DFT results

HSE12 run on CuFeHf2(110) surface (space group P4/mmm, no. 123), 8.8 Å thick (remark: doubtful) finished: E_vac − EF = 4.01 eV
PBEsol run on Cl2IRbSn (space group P-1, no. 2), neutral interstitial He (He_i), 30-atom cell, μi = μi(pure element) finished: energy of formation = 0.17 eV
HSE06 run on AgAsLa2 (space group Cmcm, no. 63) (remark: doubtful: it includes the strain energy of another functional's geometry) finished: formation energy from the elements = -0.98 eV/atom
HSE12s run on KNaLaNbO5 (space group P4/nmm), (100) surface, 5.8 Å film (remark: doubtful: it includes the strain energy of another functional's geometry) finished: surface energy per unit area = 0.82 J m⁻²
HSE06 run on GdSF (gadolinium sulfofluoride) (space group P4/nmm, no. 129), neutral S monovacancy (V_S), 24-atom cell, μi = μi(pure element) (remark: doubtful: it includes the strain energy of another functional's geometry) finished: energy of formation = 4.50 eV
r²SCAN run on AuMg3Zn8 (space group R3m, no. 160) finished: electronic DOS in a window of about ±0.4 eV centered on the Fermi energy = 0.234 states/eV per atom
PBEsol run on CuIr (space group Fddd, no. 70) finished: compression modulus = 271 GPa
r2SCAN+rVV10 run on Fe7Ga (space group I4/mmm, no. 139) finished: electronic DOS in a window of about ±0.4 eV centered on the Fermi energy = 0.558 states/eV per atom, electron spin polarization in an energy window around EF = -41.26 %, maximum local spin moment = 2.708 Bohr magnetons
AM05 run on CdGeO4Zn (space group Cm, no. 8), O-site N (N_O) (site 4 of 8), doped with 4.17% nitrogen finished: total spin magnetic moment of the cell = 1 Bohr magnetons, maximum local spin moment = 0.566 Bohr magnetons
LDA run on CGe3Si8 (space group Cm, no. 8), neutral Ge monovacancy (V_Ge) (next to 2 Ge and 2 Si), 36-atom supercell finished: electronic DOS in a window of about ±0.4 eV centered on the Fermi energy = 0.140 states/eV per atom
HSE06 run on As4BeGe2Zn (space group I-4, no. 82) finished: formation energy from the elements = -0.24 eV/atom
HSE06 run on AuBi2Pd3Sb6 (space group R-3, no. 148) finished: electronic DOS in a window of about ±0.4 eV centered on the Fermi energy = 0.347 states/eV per atom
rVV10 run on CoTcCl6 (space group P-31m), neutral Tc interstitial, 24-atom cell finished: total spin magnetic moment of the cell = 9 Bohr magnetons, maximum local spin moment = 2.292 Bohr magnetons
r²SCAN run on Co3NiPt3 (space group R3m, no. 160), Pt-site Pd (Pd_Pt) (next to 3 Ni and 9 Pt), doped with 16.7% palladium finished: electronic DOS in a window of about ±0.4 eV centered on the Fermi energy = 0.988 states/eV per atom, electron spin polarization in an energy window around EF = -64.81 %, total spin magnetic moment of the cell = 15.29 Bohr magnetons, maximum local spin moment = 2.133 Bohr magnetons
r²SCAN run on AgPdS4 (space group P2/c, no. 13), neutral Pd monovacancy (V_Pd), 24-atom cell, μi = μi(pure element) (remark: doubtful: the cell's symmetry or starting geometry may have kept it from a lower structure) finished: energy of formation = 2.07 eV
SevenNet-0 (machine-learned potential) run on Cd4HgMgS6 (space group Cm, no. 8), neutral Hg-on-Cd antisite (Hg_Cd) (site 2 of 4), 36-atom cell, μi = μi(pure element) finished: energy of formation = 1.08 eV
r²SCAN run on AlHf4InN2 (space group Amm2, no. 38) finished: V/N = 16.1 Å^3/atom
PBEsol+D3(BJ) run on AsNa2O10PTe2 (space group P1, no. 1) (remark: doubtful) finished: hole effective mass (harmonic mean over directions) = 1.237 m₀
PBEsol run on Ba2Ga3SiZn4 (space group P-4m2, no. 115), neutral Ga monovacancy (V_Ga) (4-fold site), 30-atom supercell finished: electronic DOS in a window of about ±0.4 eV centered on the Fermi energy = 0.437 states/eV per atom
PET-OMat-S (machine-learned potential) run on BPt2 (space group P63/mmc, no. 194) finished: V/N = 13.0 Å^3/atom
HSE06 run on BGaP2 (space group P3m1, no. 156), neutral B-on-Ga antisite (B_Ga) (site 1 of 2), 32-atom supercell finished: calculated maximum bandgap in the neighbourhood of the Fermi energy = 1.124 eV, calculated energy gap between occupied and unoccupied states = 1.124 eV
DD-RSH-CAM run on F8Ge2V (space group C2/m, no. 12), neutral Ge self-interstitial (Ge_i), 33-atom supercell (remark: doubtful) finished: calculated maximum bandgap in the neighbourhood of the Fermi energy = 3.789 eV
r²SCAN run on Co5Pt7 (space group Cm, no. 8), Co-site Ir (Ir_Co) (site 4 of 5), 1-in-15 replacement finished: electronic DOS in a window of about ±0.4 eV centered on the Fermi energy = 0.825 states/eV per atom, electron spin polarization in an energy window around EF = -40.58 %, total spin magnetic moment of the cell = 36.17 Bohr magnetons, maximum local spin moment = 2.268 Bohr magnetons
r²SCAN run on Al6Cu3Ni (space group Amm2, no. 38) (remark: doubtful: the cell and its end members may not have kept one structure) finished: ΔE_mix vs. I4/mmm Ni2Al3 and I4/mmm Cu2Al3 = 16.32 meV atom⁻¹
PBEsol run on CrInPt6 (space group P4/mmm, no. 123), neutral Cr-on-Pt antisite (Cr_Pt) (next to 4 Cr and 8 Pt), 32-atom supercell (remark: doubtful) finished: electronic DOS in a window of about ±0.4 eV centered on the Fermi energy = 0.856 states/eV per atom, electron spin polarization in an energy window around EF = 37.12 %, total spin magnetic moment of the cell = 6.966 Bohr magnetons, maximum local spin moment = 2.384 Bohr magnetons
HSE06 run on Ba2FO3Y(100) surface (space group P4/nmm, no. 129), 10.8 Å thick finished: ionisation energy = 4.37 eV
HSE06 run on AlAs3BGa(010) surface (space group Cm, no. 8), 7.5 Å thick finished: surface energy per unit area = 0.71 J m⁻²
rVV10 run on ordered WSe0.75Te1.25 (space group P3m1, no. 156), Te-site Sb (Sb_Te) (site 3 of 5), 1-in-15 replacement (remark: doubtful) finished: total spin magnetic moment of the cell = 0.492 Bohr magnetons, maximum local spin moment = 0.090 Bohr magnetons
PBEsol run on Ni2Ti13(110) surface (space group P-1, no. 2), 8.3 Å thick finished: E_vac − EF = 3.70 eV
HSE06 run on Gd2GePd4Si3 (space group Amm2, no. 38) finished: formation energy from the elements = -1.02 eV/atom
HSE06 run on CaPdAl2Si (space group Fmm2) finished: calculated energy band gap = 0.00 eV
HSE06 run on Ba2NaO6Ru (space group Fm-3m, no. 225) finished: magnetization M = 0.10 μB per atom